At the MACE-MPA-0 (machine-learned potential) level, Mo at the Zr position in Ru3ZrC [Pm-3m] (1 in every 8 substituted) shows a substitutional energy of 2.82 eV.